First-principles data

Within r2SCAN, a (310) slab of CdIr$_{3}$O$_{8}$ in Cmmm, No. 65 is found to have a vacuum work function of 6.18 eV.
Within r2SCAN+U, MoO(SO4) in P4/n is found to have a shear modulus of elasticity of 46 GPa and a tensile modulus of 115 GPa.
Within HSE06, Ga$_{2}$GeSe in Pna2$_{1}$, No. 33 is found to have a net magnetization of 0.00 μB per atom.
FK$_{5}$O$_{27}$V$_{10}$ in Pm, No. 6 was studied in r2SCAN, where its compression modulus equals 37 GPa.
Within optB86b-vdW, F$_{6}$NORuSc in Ima2, No. 46 is found to have a D$_{calc}$ of 2.97 g/cm^3 and an energy relative to the most stable decomposition products of 41 meV/atom.
CeO$_{8}$Pd$_{6}$ in Fm$\bar{3}$m, No. 225 (temperature: 300) was studied in r2SCAN, where its lattice thermal conductivity along [001] at 300 K obtained by solving the BTE with r2SCAN force constants equals 34.15 W m⁻¹ K⁻¹ and its r2SCAN isotope effect P = (κ$_{pure}$ − κ$_{nat}$)/κ$_{nat}$ on the lattice thermal conductivity at 300 K equals 12.8 %.
Within r2SCAN+rVV10, BiCa$_{6}$ClF$_{10}$S$_{2}$ in I4mm, No. 107 is found to have a D$_{calc}$ of 3.85 g/cm^3, an energy relative to the most stable decomposition products of 15 meV/atom and an E$_{coh}$ per atom of 5.20 eV per atom.
CoPt$_{2}$ in Cmcm, No. 63 (double counting: fixed, bands: r2scan, kelvin: 600) was studied in r2SCAN+DMFT at 600 K with a fixed double counting, paramagnetic, with an assumed rate for phonons, where its ρ$_{DMFT}$(600 K) equals 42 uOhm cm.
Within HSE06, O$_{8}$PdRe$_{2}$ in P$\bar{4}$, No. 81 is found to have a theoretical minimum direct band gap of 3.25 eV.
Al$_{4}$CuSb$_{3}$Te$_{2}$ in I$\bar{4}$m2, No. 119 was studied in r2SCAN, where its net magnetization equals 0.00 μB per atom.
Within r2SCAN, Ge$_{7}$MnO$_{16}$ in Cmmm, No. 65 (temperature: 300) (remark: without scattering by spins) is found to have a largest eigenvalue of κ$_{lat}$ (r2SCAN, phonon BTE, T = 300 K) of 45.88 W m⁻¹ K⁻¹, an average lattice thermal conductivity κ$_{L}$ at 300 K without isotope scattering (Boltzmann transport equation, r2SCAN) of 40.07 W m⁻¹ K⁻¹, a BTE-calculated LTC along the a axis at 300 K using r2SCAN of 35.46 W m⁻¹ K⁻¹, a component of the lattice thermal conductivity tensor along b at 300 K (DFT-r2SCAN, BTE) of 33.76 W m⁻¹ K⁻¹ and a lattice thermal conductivity along [001] at 300 K obtained by solving the BTE with r2SCAN force constants of 45.88 W m⁻¹ K⁻¹.
AuBa$_{2}$O$_{4}$ in I4/mmm, No. 139 was studied in r2SCAN, where its average volume per atom equals 16.4 Å3/atom.
Mg$_{5}$N$_{4}$Ta in P2/c, No. 13 was studied in PBEsol, where its ΔE$_{f}$ equals -0.88 eV per atom.
Ba$_{2}$Hg$_{3}$S$_{2}$ in P4/nmm, No. 129 was studied in r2SCAN, where its average volume per atom equals 31.4 Å3/atom.
Within r2SCAN+DMFT at 600 K with no U on the anions and a fixed double counting, Cu$_{2}$LiMn$_{6}$Te$_{9}$ in P3m1, No. 156 is found to have a DMFT-calculated visible light transmission (VLT) through a 10 nm metal layer of 42 %, a band gap in the paramagnetic state (DMFT optics) of 0.0 eV, a conductivity spectral weight from 0 to 0.5 eV in DMFT, normalised to its band-theory value of 92 %, an optical absorption coefficient α at λ = 5000 nm (DMFT) of 17.8 per μm, a DMFT reflectance at 5000 nm of 76 % and a flat-surface solar absorptivity calculated by DMFT of 56 %.
Within r2SCAN, the (102) surface of MgGeP2 in P-4m2 (remark: may be polar) is found to have a surface energy of 0.73 J m-2.
As$_{6}$KRbSi$_{6}$ in Cm, No. 8 was studied in r2SCAN+rVV10, where its compression modulus equals 30 GPa.
MoO$_{4}$W in Cmmm, No. 65 was studied in r2SCAN+U, where its ΔE$_{f}$ equals -2.11 eV per atom.
Pb$_{6}$Rb$_{4}$Sb$_{10}$Zn$_{7}$ in R3c, No. 161 was studied in HSE06, where its average volume per atom equals 32.4 Å3/atom.
Within r2SCAN+rVV10, Ag3AuSb4Te4 in Pc is found to have a compression modulus of 33 GPa.
Within first-order quasi-harmonic phonons in HSE06 (with r2SCAN's k-mesh correction), Mg4V6N12Te in I-43m is found to have a largest principal thermal expansion coefficient α$_{max}$ (HSE06, 300 K) of 3.2 ppm/°C and a maximum absolute principal thermal expansivity at 300 K from HSE06 of 3.2 ppm/°C.
A (01$\bar{1}$) slab of Se$_{4}$Te$_{2}$ in P$\bar{1}$, No. 2 was studied in r2SCAN+rVV10, where its surface energy equals 0.23 J m-2.
Tl4PbO3 in Cm was studied in rev-vdW-DF2, where its net magnetization equals 0.00 μB per atom.
Within r2SCAN, Ba$_{4}$O$_{16}$P$_{4}$Zr in R$\bar{3}$m, No. 166 is found to have a net magnetization of 0.00 μB per atom.